WV$_2$ [P6$_3$/mmc, No. 194] by GGA-PBEsol => N(E) within ~0.4 eV of E$_F$ 0.812 states/eV per atom, modulus of rigidity (Hill average) 101.0 GPa, Hill Young's modulus E$_H$ 267.1 GPa, elastic tensor component C$_{11}$ 393.5 GPa, elastic tensor component C$_{12}$ 181.7 GPa, elastic tensor component C$_{13}$ 184.3 GPa
GdAl2Si2 [P-3m1], (11-20) surface, 6.3 Å film by r²SCAN => work function Φ 4.0 eV
Fe$_6$Ta$_2$B [Fm$\bar{3}$m, No. 225], neutral vacant boron site (Va$_{B}$), 36-atom supercell by HSE => N(E) within ~0.4 eV of E$_F$ 0.668 states/eV per atom, electron spin polarization in an energy window around E$_F$ -33.88 %, maximum local spin moment 2.348 Bohr magnetons
Ta$_4$ZrC$_5$ [I4/mmm, No. 139] by HSE => calculated electronic band gap 0.0 eV
HfSnS2Te2 [P3m1], As substituting for Te (site 4 of 4), 1 in 12 by HSE06+D3(BJ) => N(E) within ~0.4 eV of E$_F$ 0.193 states/eV per atom
Li2MgSi [F-43m], Ni substituting for Li (next to 4 Li and 4 Si), 1 in 32 by vdW-DF-cx => calculated energy gap between occupied and unoccupied states 0.000 eV
Li2Nb2Se3S [P3m1], (11-20) surface, 8.6 Å film by HISS => CBM depth below vacuum 4.4 eV
(001) PtGeSb surface [P2$_1$/c, No. 14], thickness t = 11.7 Å by GGA-PBEsol => nearest-neighbor distance averaged over all atoms 2.499 Å, film thickness measured between the outermost atomic centers 9.795 Å, min. internuclear distance 2.413 Å
NiBa$_2$O$_4$ [I4/mmm, No. 139] by SevenNet-0 (machine-learned potential) => incompressibility 62 GPa
MoAg$_2$Br$_6$ [R$\bar{3}$, No. 148], 2D sheet, 2-layer by HSE => maximum local spin moment 1.748 Bohr magnetons
(11$\bar{2}$0) PdCo$_4$ surface [R$\bar{3}$m, No. 166], thickness t = 5.1 Å by r²SCAN => surface energy 2.1 J/m²
(10$\bar{1}$0) In$_3$RhCa$_3$Ge$_2$ surface [P$\bar{6}$2m, No. 189], thickness t = 19.0 Å by WC => N(E) within ~0.2 eV of E$_F$ 0.648 states/eV per atom
MoNbN [P4/nmm, No. 129] by MVS => calculated electronic band gap 0.0 eV
TaNbCu2Al2 [Amm2] by r²SCAN => lattice constant a 8.040 Å, unit-cell edge length b 5.047 Å, unit cell dimension c 8.541 Å
monoclinic WMgO$_4$, cadmium replacing tungsten (Cd$_{W}$), 1 out of 4 by DD-r2SCANH (remark: doubtful) => calculated largest energy gap near the Fermi level 1.786 eV [lab value: undoped WMgO4 (wolframite, P2/c): band gap = 4.06 eV (direct, optical absorption)]
(001) Pt$_5$Rh$_2$ surface [C2/m, No. 12], thickness t = 12.2 Å by r²SCAN => N(E) within ~0.2 eV of E$_F$ 1.769 states/eV per atom
Hg2ZnS2Se [Cm], Sb substituting for S (site 4 of 4), 1 in 12 by r²SCAN => lattice constant a 13.77 Å, unit-cell edge length b 4.077 Å, unit cell dimension c 11.97 Å, average distance from the impurity site to the 4 nearest atoms 2.636 Å, atomic volume change ΔΩ/Ω$_0$ 1.870 %
hexagonal AlCsF$_4$ [P$\bar{6}$2m, No. 189], gallium replacing aluminum (Ga$_{Al}$), 1 out of 6 by HSEsol => calculated largest energy gap near the Fermi level 8.814 eV, calculated energy gap between occupied and unoccupied states 8.814 eV
WHgO$_4$ [C2/c, No. 15], nitrogen replacing oxygen (N$_{O}$) (4-fold site), 1 out of 16 by HSE => calculated largest energy gap near the Fermi level 2.349 eV, calculated energy gap between occupied and unoccupied states 2.349 eV, total spin magnetic moment of the cell 1 Bohr magnetons, maximum local spin moment 0.714 Bohr magnetons
InHf$_4$N [P2/m, No. 10] by vdW-DF-cx (remark: doubtful: it includes the strain energy of another functional's geometry) => E$_f$ -0.7 eV per atom
Y$_6$Si$_2$PTe$_3$ [C2/m, No. 12], neutral interstitial carbon atom (C$_{i}$), supercell size: 36 atoms, reference: pure elements by PET-OMAD-S (machine-learned potential) => defect formation enthalpy ΔH$_f$ 2.2 eV
(100) HfSc$_2$Ge$_2$ surface [P4/mbm, No. 127], thickness t = 10.7 Å by r²SCAN => surface energy 1.9 J/m²
In$_2$AuBaSi [I4mm, No. 107] by r²SCAN => N(E) within ~0.2 eV of E$_F$ 0.310 states/eV per atom
(10$\bar{1}$0) Nb$_6$CN$_2$ surface [P$\bar{3}$1m, No. 162], thickness t = 18.4 Å by rev-vdW-DF2 => N(E) within ~0.2 eV of E$_F$ 0.565 states/eV per atom